Calculated properties

Q: What does r²SCAN give for Ra2MnO4 (Fmm2)?
A: The D_calc is 8.48 g cm⁻³, the formation energy with respect to competing phases is 49 meV/atom and the cohesive energy is 5.01 eV per atom.

Q: What does HSE give for Ra2AlSeBr5 (Cc)?
A: The theoretical energy gap is 3.64 eV.

Q: What does r²SCAN give for Ti3Cu2P4 (P-3m1)?
A: The modulus of rigidity is 79 GPa and the Young's modulus (Y) is 200 GPa.

Q: What does r²SCAN give for CaRh2Si2 (I4/mmm)?
A: The formation enthalpy is -1.05 eV per atom.

Q: What does r²SCAN give for LuIr4B4 (P4_2/nmc)?
A: The cell volume per atom is 11.8 Å³ per atom.

Task: estimate the r²SCAN result for Li3OsIr2 (P63/mmc).
Answer: modulus of rigidity 70 GPa and Young's modulus (Y) 184 GPa

Q: What does r²SCAN give for Ca2Ir2Al (C2/c) (no spin)?
A: The D_calc is 7.83 g cm⁻³, the cohesive energy is 5.08 eV per atom and the DOS at the Fermi level is 0.48 per eV per atom.

Task: estimate the r²SCAN result for CaY4Si3O13 (P-6).
Answer: D_calc 4.45 g cm⁻³, formation energy with respect to competing phases 6 meV/atom and cohesive energy 6.88 eV per atom